According to r2SCAN+rVV10, Ba2SiTe2S2 (P2_1/m, No. 11) has a rms displacement at 298 K (Ba, a) of 0.127 Å, a rms displacement at 298 K (Ba, b) of 0.116 Å, a rms displacement at 298 K (Ba, c) of 0.108 Å, a rms displacement at 298 K (Si, a) of 0.106 Å, a rms displacement at 298 K (Si, b) of 0.102 Å and a rms displacement at 298 K (Si, c) of 0.108 Å.
According to r2SCAN+rVV10, stannite Cu2ZnGeTe4 has a rms displacement at 298 K (Te, c) of 0.103 Å and a rms displacement at 298 K (Te, perpendicular to c) of 0.103 Å.
At the r2SCAN level, BaSO4 (Pnma) shows a rms displacement at 298 K (O, a) of 0.130 Å, a rms displacement at 298 K (O, b) of 0.138 Å and a rms displacement at 298 K (O, c) of 0.131 Å.
According to r2SCAN+rVV10, CsY(SeO3)Cl2 (P2_1/c, No. 14) has a rms displacement at 298 K (Se, a) of 0.089 Å, a rms displacement at 298 K (Se, b) of 0.114 Å, a rms displacement at 298 K (Se, c) of 0.135 Å, a rms displacement at 298 K (Cl, a) of 0.167 Å, a rms displacement at 298 K (Cl, b) of 0.226 Å and a rms displacement at 298 K (Cl, c) of 0.153 Å.
According to r2SCAN, ZnSbF7 (Imma, No. 74) has a rms displacement at 298 K (F, a) of 0.168 Å, a rms displacement at 298 K (F, b) of 0.181 Å and a rms displacement at 298 K (F, c) of 0.189 Å.
According to r2SCAN, Ta2Co2AlSb (I-42d, No. 122) has a rms displacement at 298 K (Sb, c) of 0.058 Å and a rms displacement at 298 K (Sb, perpendicular to c) of 0.055 Å.
At the r2SCAN level, Gd2MoO6 (C2/c, No. 15) shows a rms displacement at 298 K (O, a) of 0.088 Å, a rms displacement at 298 K (O, b) of 0.088 Å and a rms displacement at 298 K (O, c) of 0.089 Å.
According to r2SCAN, Cs2Cd(SeO3)2 (R-3m, No. 166) has a rms displacement at 298 K (Cs, c) of 0.130 Å, a rms displacement at 298 K (Cs, perpendicular to c) of 0.133 Å, a rms displacement at 298 K (Cd, c) of 0.119 Å, a rms displacement at 298 K (Cd, perpendicular to c) of 0.095 Å, a rms displacement at 298 K (Se, c) of 0.109 Å and a rms displacement at 298 K (Se, perpendicular to c) of 0.101 Å.
At the r2SCAN+rVV10 level, AgAuAl2Te4 (I-4, No. 82) shows a rms displacement at 298 K (Ag, c) of 0.175 Å, a rms displacement at 298 K (Ag, perpendicular to c) of 0.175 Å, a rms displacement at 298 K (Au, c) of 0.202 Å, a rms displacement at 298 K (Au, perpendicular to c) of 0.207 Å, a rms displacement at 298 K (Al, c) of 0.118 Å and a rms displacement at 298 K (Al, perpendicular to c) of 0.120 Å.
According to r2SCAN+U, Rb2KNi2F7 (I4/mmm, No. 139) has a rms displacement at 298 K (Rb, c) of 0.106 Å, a rms displacement at 298 K (Rb, perpendicular to c) of 0.110 Å, a rms displacement at 298 K (K, c) of 0.113 Å, a rms displacement at 298 K (K, perpendicular to c) of 0.117 Å, a rms displacement at 298 K (Ni, c) of 0.079 Å and a rms displacement at 298 K (Ni, perpendicular to c) of 0.075 Å.
According to r2SCAN+rVV10, Cs2AgTaS4 (Fddd, No. 70) has a rms displacement at 298 K (Cs, a) of 0.203 Å, a rms displacement at 298 K (Cs, b) of 0.181 Å, a rms displacement at 298 K (Cs, c) of 0.161 Å, a rms displacement at 298 K (Ag, a) of 0.109 Å, a rms displacement at 298 K (Ag, b) of 0.186 Å and a rms displacement at 298 K (Ag, c) of 0.230 Å.
According to r2SCAN, Pd3(AsO4)2 (P-1, No. 2) has a rms displacement at 298 K (O, a) of 0.114 Å, a rms displacement at 298 K (O, b) of 0.124 Å and a rms displacement at 298 K (O, c) of 0.117 Å.
According to r2SCAN, La2HfO5 (Pnma, No. 62) has a rms displacement at 298 K (La, a) of 0.111 Å, a rms displacement at 298 K (La, b) of 0.071 Å, a rms displacement at 298 K (La, c) of 0.090 Å, a rms displacement at 298 K (Hf, a) of 0.070 Å, a rms displacement at 298 K (Hf, b) of 0.053 Å and a rms displacement at 298 K (Hf, c) of 0.066 Å.
At the r2SCAN level, NaBa3NbO6 (R-3c) shows a rms displacement at 298 K (O, c) of 0.090 Å and a rms displacement at 298 K (O, perpendicular to c) of 0.099 Å.
According to r2SCAN, Ti4N3 (R-3m, No. 166) has a rms displacement at 298 K (Ti, c) of 0.057 Å, a rms displacement at 298 K (Ti, perpendicular to c) of 0.057 Å, a rms displacement at 298 K (N, c) of 0.060 Å and a rms displacement at 298 K (N, perpendicular to c) of 0.059 Å.
At the r2SCAN level, ordered Ba0.5Ca0.5TiO3 (Amm2, No. 38) shows a rms displacement at 298 K (Ba, a) of 0.068 Å, a rms displacement at 298 K (Ba, b) of 0.076 Å, a rms displacement at 298 K (Ba, c) of 0.074 Å, a rms displacement at 298 K (Ca, a) of 0.100 Å, a rms displacement at 298 K (Ca, b) of 0.081 Å and a rms displacement at 298 K (Ca, c) of 0.094 Å.
According to r2SCAN, RbLaW2O8 (C2/m) has a rms displacement at 298 K (Rb, a) of 0.102 Å, a rms displacement at 298 K (Rb, b) of 0.136 Å, a rms displacement at 298 K (Rb, c) of 0.102 Å, a rms displacement at 298 K (La, a) of 0.079 Å, a rms displacement at 298 K (La, b) of 0.073 Å and a rms displacement at 298 K (La, c) of 0.081 Å.
According to r2SCAN, Ba6PtRu2O12Cl2 (P-3m1, No. 164) has a rms displacement at 298 K (Ba, c) of 0.108 Å, a rms displacement at 298 K (Ba, perpendicular to c) of 0.097 Å, a rms displacement at 298 K (Pt, c) of 0.083 Å, a rms displacement at 298 K (Pt, perpendicular to c) of 0.067 Å, a rms displacement at 298 K (Ru, c) of 0.091 Å and a rms displacement at 298 K (Ru, perpendicular to c) of 0.074 Å.
At the r2SCAN level, SrAc2H4S2 (I4/mmm) shows a rms displacement at 298 K (Sr, c) of 0.109 Å, a rms displacement at 298 K (Sr, perpendicular to c) of 0.088 Å, a rms displacement at 298 K (Ac, c) of 0.083 Å, a rms displacement at 298 K (Ac, perpendicular to c) of 0.073 Å, a rms displacement at 298 K (H, c) of 0.154 Å and a rms displacement at 298 K (H, perpendicular to c) of 0.164 Å.
According to r2SCAN, Sr2Cu2TeO6Br2 (P21/c) has a rms displacement at 298 K (O, a) of 0.105 Å, a rms displacement at 298 K (O, b) of 0.079 Å and a rms displacement at 298 K (O, c) of 0.085 Å.
According to r2SCAN, ZnScAlS4 (Imma, No. 74) has a rms displacement at 298 K (Al, a) of 0.097 Å, a rms displacement at 298 K (Al, b) of 0.088 Å, a rms displacement at 298 K (Al, c) of 0.092 Å, a rms displacement at 298 K (S, a) of 0.086 Å, a rms displacement at 298 K (S, b) of 0.081 Å and a rms displacement at 298 K (S, c) of 0.084 Å.
At the r2SCAN level, PbAlO(BO3) (Pnma) shows a rms displacement at 298 K (B, a) of 0.078 Å, a rms displacement at 298 K (B, b) of 0.065 Å, a rms displacement at 298 K (B, c) of 0.073 Å, a rms displacement at 298 K (O, a) of 0.091 Å, a rms displacement at 298 K (O, b) of 0.066 Å and a rms displacement at 298 K (O, c) of 0.080 Å.
According to r2SCAN+rVV10, 1T-RhTe2 (P-3m1) has a rms displacement at 298 K (Rh, c) of 0.095 Å, a rms displacement at 298 K (Rh, perpendicular to c) of 0.092 Å, a rms displacement at 298 K (Te, c) of 0.102 Å and a rms displacement at 298 K (Te, perpendicular to c) of 0.095 Å.
According to r2SCAN+rVV10, CaBi2S4 (Pnma, No. 62) has a rms displacement at 298 K (S, a) of 0.112 Å, a rms displacement at 298 K (S, b) of 0.097 Å and a rms displacement at 298 K (S, c) of 0.119 Å.
At the r2SCAN+rVV10 level, Al2Te2Se (Imm2, No. 44) shows a rms displacement at 298 K (Al, a) of 0.112 Å, a rms displacement at 298 K (Al, b) of 0.108 Å, a rms displacement at 298 K (Al, c) of 0.115 Å, a rms displacement at 298 K (Te, a) of 0.103 Å, a rms displacement at 298 K (Te, b) of 0.107 Å and a rms displacement at 298 K (Te, c) of 0.111 Å.
At the r2SCAN level, Dy3FeGaS7 (P6_3, No. 173) shows a rms displacement at 298 K (S, c) of 0.089 Å and a rms displacement at 298 K (S, perpendicular to c) of 0.090 Å.
At the r2SCAN+U level, LaNiO2(O2) (P-1, No. 2) shows a rms displacement at 298 K (O, a) of 0.096 Å, a rms displacement at 298 K (O, b) of 0.104 Å and a rms displacement at 298 K (O, c) of 0.091 Å.
At the r2SCAN level, Hf2FePtBi2 (I-42d, No. 122) shows a rms displacement at 298 K (Bi, c) of 0.068 Å and a rms displacement at 298 K (Bi, perpendicular to c) of 0.068 Å.
At the r2SCAN level, Sc6SeO12 (R-3, No. 148) shows a rms displacement at 298 K (Sc, c) of 0.064 Å, a rms displacement at 298 K (Sc, perpendicular to c) of 0.066 Å, a rms displacement at 298 K (Se, c) of 0.051 Å, a rms displacement at 298 K (Se, perpendicular to c) of 0.050 Å, a rms displacement at 298 K (O, c) of 0.070 Å and a rms displacement at 298 K (O, perpendicular to c) of 0.073 Å.
According to r2SCAN, ZrPtSi (Pnma, No. 62) has a rms displacement at 298 K (Si, a) of 0.065 Å, a rms displacement at 298 K (Si, b) of 0.062 Å and a rms displacement at 298 K (Si, c) of 0.065 Å.
According to r2SCAN+rVV10, Tl2Hg2PdCl8 (C2/m, No. 12) has a rms displacement at 298 K (Pd, a) of 0.128 Å, a rms displacement at 298 K (Pd, b) of 0.119 Å, a rms displacement at 298 K (Pd, c) of 0.130 Å, a rms displacement at 298 K (Cl, a) of 0.149 Å, a rms displacement at 298 K (Cl, b) of 0.187 Å and a rms displacement at 298 K (Cl, c) of 0.169 Å.
According to r2SCAN, monoclinic Ag2Te has a rms displacement at 298 K (Ag, a) of 0.146 Å, a rms displacement at 298 K (Ag, b) of 0.173 Å, a rms displacement at 298 K (Ag, c) of 0.154 Å, a rms displacement at 298 K (Te, a) of 0.120 Å, a rms displacement at 298 K (Te, b) of 0.124 Å and a rms displacement at 298 K (Te, c) of 0.121 Å.